First-principles data

## CoP (space group Pnma)
r²SCAN results
B0: 200 GPa

## LaAg2 (space group #74)
GGA-PBE results
B0: 57 GPa

## CePt3Al2 (space group P6/mmm)
GGA-PBE results
B0: 146 GPa

## SrBC2I (space group P21)
r²SCAN results
B0: 44 GPa

## Tl5Tm2Bi3Te10 (space group #12)
r2SCAN+rVV10 results
B0: 35 GPa

## TlHgF2 (space group #129)
r2SCAN+rVV10 results
B0: 31 GPa

## MgB2C2 (space group #44)
r²SCAN results
B0: 161 GPa

## Y2NiRh (space group #225)
r²SCAN results
B0: 103 GPa

## Lu4Ga2O (space group I4/mmm)
r²SCAN results
B0: 86 GPa

## LiTaSiO5 (space group #9)
r²SCAN results
B0: 121 GPa

## YMgIr4B4 (space group #22), spin-restricted
r²SCAN results
B0: 200 GPa

## Mn4NiZnB4 (space group #25)
r²SCAN results
B0: 181 GPa